{"compound": "4H-SiC", "system": "F_C–V_C, 4H stacking, Q = +1 e, at C positions with 4-fold (1.89 Å) and 4-fold (1.88–1.90 Å) Si coordination", "method": "r²SCAN", "remark": "such values missed their lab check", "initial-state C 1s binding-energy shift from the perfect crystal (mean over 2 atoms 2.7 Å from the defect's centre, the lower in value of 2 sorts there) [eV]": 0.27, "initial-state C 1s binding-energy shift from the perfect crystal (mean over 2 atoms 2.7 Å from the defect's centre, the higher in value of 2 sorts there) [eV]": 0.64, "initial-state C 1s binding-energy shift from the perfect crystal (mean over 2 atoms 3.3 Å from the defect's centre) [eV]": 0.69, "initial-state C 1s binding-energy shift from the perfect crystal (mean over 2 atoms 3.4 Å from the defect's centre) [eV]": 0.74, "initial-state C 1s binding-energy shift from the perfect crystal (one atom 4.6 Å from the defect's centre) [eV]": 0.65}